Simulation summary

| Crystal | Space group | Case | Theory | Remark | Result |
|---|---|---|---|---|---|
| nickel monoaluminide (NiAl) | Pm-3m | isolated 1.29 nm thick (100) slab, 9 atomic layers, both faces Al-terminated, with 6.1 N atoms/nm² adsorbed in an ordered layer on the top face | r2SCAN | - | relaxed interlayer spacing d_1,2 (layers numbered from the top) 1.492 Å; relaxed interlayer spacing d_2,3 (layers numbered from the top) 1.413 Å; relaxed interlayer spacing d_3,4 (layers numbered from the top) 1.410 Å |
| titanium nitride (TiN) | Fm-3m | isolated 1.8 nm thick (110) slab, 12 atomic layers | r2SCAN | magnetic here, unlike the bulk, perhaps spuriously | relaxed interlayer spacing d_1,2 (layers numbered from the top) 1.333 Å; relaxed interlayer spacing d_2,3 (layers numbered from the top) 1.563 Å; relaxed interlayer spacing d_3,4 (layers numbered from the top) 1.512 Å |
| Mo | Im-3m | free-standing 0.73 nm thick (111) film, 8 atomic layers, with 5.8 H atoms/nm² adsorbed in an ordered layer on the top face | r2SCAN | - | relaxed interlayer spacing d_1,2 (layers numbered from the top) 0.752 Å; relaxed interlayer spacing d_2,3 (layers numbered from the top) 0.855 Å; relaxed interlayer spacing d_3,4 (layers numbered from the top) 0.883 Å |
| titanium monosilicide (TiSi) | Pnma | isolated 1.09 nm thick (010) slab, 6 atomic layers | r2SCAN | - | relaxed interlayer spacing d_1,2 (layers numbered from the top) 1.769 Å; relaxed interlayer spacing d_2,3 (layers numbered from the top) 1.831 Å; relaxed interlayer spacing d_3,4 (layers numbered from the top) 1.814 Å |
| aluminum (Al) | Fm-3m | isolated 0.71 nm thick (110) slab, 5 atomic layers | r2SCAN | - | relaxed interlayer spacing d_1,2 (layers numbered from the top) 1.319 Å; relaxed interlayer spacing d_2,3 (layers numbered from the top) 1.398 Å; relaxed interlayer spacing d_3,4 (layers numbered from the top) 1.398 Å |
| molybdenum phosphide (MoP) | P-6m2 | isolated 0.84 nm thick (10-10) slab, 6 atomic layers, unlike faces with the top one P-terminated, with 9.7 H atoms/nm² adsorbed in an ordered layer on the top face | r2SCAN | - | relaxed interlayer spacing d_1,2 (layers numbered from the top) 1.082 Å; relaxed interlayer spacing d_2,3 (layers numbered from the top) 1.850 Å; relaxed interlayer spacing d_3,4 (layers numbered from the top) 0.957 Å |
| scandium trialuminide (Al₃Sc) | Pm-3m | isolated 0.71 nm thick (111) slab, 3 atomic layers, with 3.5 O atoms/nm² adsorbed in an ordered layer on the top face | r2SCAN | - | relaxed interlayer spacing d_1,2 (layers numbered from the top) 2.456 Å; relaxed interlayer spacing d_2,3 (layers numbered from the top) 2.431 Å |
| ruthenium aluminide (RuAl) | Pm-3m | isolated 1.9 nm thick (110) slab, 9 atomic layers | r2SCAN | magnetic here, unlike the bulk, perhaps spuriously | relaxed interlayer spacing d_1,2 (layers numbered from the top) 2.092 Å; relaxed interlayer spacing d_2,3 (layers numbered from the top) 2.100 Å; relaxed interlayer spacing d_3,4 (layers numbered from the top) 2.109 Å |
| ruthenium (Ru) | P6₃/mmc | isolated 1.76 nm thick (11-20) slab, 13 atomic layers | r2SCAN | magnetic here, unlike the bulk, perhaps spuriously | relaxed interlayer spacing d_1,2 (layers numbered from the top) 1.258 Å; relaxed interlayer spacing d_2,3 (layers numbered from the top) 1.341 Å; relaxed interlayer spacing d_3,4 (layers numbered from the top) 1.373 Å |
| platinum (Pt) | Fm-3m | isolated 1.76 nm thick (100) slab, 9 atomic layers | PBEsol | - | relaxed interlayer spacing d_1,2 (layers numbered from the top) 1.903 Å; relaxed interlayer spacing d_2,3 (layers numbered from the top) 1.943 Å; relaxed interlayer spacing d_3,4 (layers numbered from the top) 1.956 Å |
| molybdenum disilicide (MoSi₂) | I4/mmm | isolated 1.17 nm thick (001) slab, 9 atomic layers, both faces Si-terminated and cut 1.29 Å above the next Mo layer, with 9.7 H atoms/nm² adsorbed in an ordered layer on the top face | r2SCAN | - | relaxed interlayer spacing d_1,2 (layers numbered from the top) 1.332 Å; relaxed interlayer spacing d_2,3 (layers numbered from the top) 1.250 Å; relaxed interlayer spacing d_3,4 (layers numbered from the top) 1.321 Å |
| niobium (Nb) | Im-3m | isolated 3.05 nm thick (110) slab, 13 atomic layers | r2SCAN | - | relaxed interlayer spacing d_1,2 (layers numbered from the top) 2.242 Å; relaxed interlayer spacing d_2,3 (layers numbered from the top) 2.351 Å; relaxed interlayer spacing d_3,4 (layers numbered from the top) 2.335 Å |